compound  space group  case  method  remark  surface energy per unit area [J/m2]
(100)-oriented Li2RaGeSe4 surface  I-42m, #121  7.0 Å film  DFT-PBEsol  -  0.4
(101)-oriented intermetallic Ga2SnBi2 surface  I4/mmm, #139  11.2 Å film  DFT-PBEsol  -  0.5
(100)-oriented intermetallic PdAu6In2 surface  C2/m, #12  8.9 Å film  r²SCAN+SOC  doubtful: it includes the strain energy of another functional's geometry  0.9
strontium lanthanum germanide (SrLaGe4)  I-4m2, #119  (100) surface plane, 11.2 Å film  PET-OMAD-S (machine-learned potential)  -  0.6
Ga3NPAs  Imm2  (100) surface, 7.4 Å film  PET-OMAD-S+D3(BJ) (machine-learned potential)  -  1.0
PtCu5  P2/m  (001) surface, 12.5 Å film  DFT (r2SCAN)  -  1.7
strontium platinum antimonide (SrPtSb)  P-6m2, #187  (11-20) surface plane, 9.0 Å film  rev-vdW-DF2  doubtful: it includes the strain energy of another functional's geometry  0.9
(100)-oriented Pb3Sn2S4Se surface  I4mm, #107  4.2 Å film  optB88-vdW  doubtful: it includes the strain energy of another functional's geometry  0.3
(100)-oriented intermetallic TiNb4 surface  C2/m, #12  6.7 Å film  DFT-PBEsol  -  2.6
palladium tin arsenide (Pd8SnAs2)  P-1, #2  (100) surface plane, 4.5 Å film  DFT (r2SCAN)  -  1.2
(100)-oriented intermetallic Pd3Cu7 surface  C2/m, #12  19.3 Å film  MACE-MPA-0 (machine-learned potential)  -  1.5
Na2LiRhH6  Fm-3m  (110) surface, 10.2 Å film  hybrid DFT (HSE06)  -  0.5